Computed values

Ni5Pd3Si2Ge6 (Pm, monoclinic) by optB86b-vdW (remark: doubtful: it includes the strain energy of another functional's geometry) -> mixing energy relative to Pd4SiGe3 and Ni4SiGe3 in the P21/m structure 24.71 meV per atom